First-principles data

Compound; Symmetry; measured; Method; Remark; Result
SrPt3In3; P63/m; -; r2SCAN meta-GGA; -; average volume per atom 23.8 Å³ per atom
orthorhombic SnTi; Pnma; -; r2SCAN meta-GGA; -; "wavelength at the reflectance minimum 410 nm; reflectance at the dip 40 %"
orthorhombic Ge4Ir2La3Pd2; Immm; -; r2SCAN meta-GGA; -; "reflectivity at 450 nm 41 %; reflectivity at 550 nm 39 %; reflectivity at 633 nm 45 %; reflectivity at 650 nm 46 %"
monoclinic F2KTl; P2_1/m; -; r2SCAN shifted to the HSE06 gap; -; "refractive index extrapolated to infinite wavelength 1.77; ε_inf 3.14; refractive index at 589 nm 1.82; Δn(λ → ∞) 0.035; refractive-index anisotropy at 589 nm 0.049; Vd 21"
PtS2; P21/c; PtS2 (P-3m1): cohesive energy 4.25 eV per atom (heats of formation); r2SCAN+rVV10; -; cohesive energy including spin-orbit coupling 4.25 eV per atom
orthorhombic BrF5; Cmc2_1; -; r2SCAN+rVV10; -; "mean Bader effective charge QB of Br 2.56 e; mean Bader effective charge QB of F -0.51 e"
tetragonal LaPd2Sc2; I4/mmm; -; r2SCAN meta-GGA; -; "5d-projected local density of states at the Fermi level per eV per lanthanum atom 2.25; 4f-projected local density of states at the Fermi level per eV per lanthanum atom 0.14; 3d-projected local density of states at the Fermi level per eV per scandium atom 1.36; 4d-projected local density of states at the Fermi level per eV per palladium atom 0.20"
C12H14Cl2O4; C2/c; -; r2SCAN+rVV10; -; "number of electrons in occupied 3p states per Cl atom 5.0; chlorine 3p band centre (filled states only, valence band top at zero) -3.12 eV"
tetragonal Nb5Pt2Ti; P-4m2; -; r2SCAN meta-GGA; -; "average Bader volume per Ti atom 10.6 Å³; average Bader volume per Nb atom 15.6 Å³; average Bader volume per Pt atom 24.0 Å³"
cubic Al18Mg3Ta2; Fd-3m; -; r2SCAN meta-GGA; metallic, and in good metals electrons carry most of the heat; "bulk-to-shear modulus ratio 1.50; longitudinal speed of sound 6.80 km/s; transverse sound velocity 4.04 km/s; average sound velocity 4.47 km/s; ΘD 514 K; minimal lattice thermal conductivity (k_min) 1.2 W/m-K"
tetragonal RhSe4Y5; I4/mmm; -; r2SCAN meta-GGA; -; "shortest Y–Rh bond length 2.65 Å; shortest Y–Se bond length 2.89 Å"
monoclinic Br6K2NaPm; P2_1/c; -; r2SCAN+rVV10; -; "average Bader volume per K atom 22.0 Å³; average Bader volume per Na atom 9.4 Å³; average Bader volume per Pm atom 18.6 Å³; average Bader volume per Br atom 42.5 Å³"